{"formula": "gas-phase proton-transfer reaction Nb(OH)Cl4 + H2O → Nb(OH)2Cl3 + HCl", "xc": "ωB97M-V//ωB97X-D3(BJ)", "Eckart κ(T) for the highest transition state at T = 100 °C": 1.2, "Eckart κ(T) for the highest transition state at T = 200 °C": 1.1, "Eckart κ(T) for the highest transition state at T = 300 °C": 1.1, "Eckart κ(T) for the highest transition state at T = 400 °C": 1.1}
{"formula": "Si3N4 with an overlayer of SiO2", "case": "N atom (bonded to 3 Si at 1.69 to 1.80 Å; 2.8 Å from the defect's centre; 1.5 Å into the amorphous Si3N4 from the interface) at an N dangling bond (backed by two Si) with Se in place of the N (charge 0; 4.2 Å into the amorphous Si3N4 from the interface) in a stack", "xc": "HSE06 ΔSCF", "remark": "atoms' shifts narrowly missed their lab check; one small model of the interface", "N 1s core-level shift relative to the same atom in the defect-free structure [eV]": -0.26}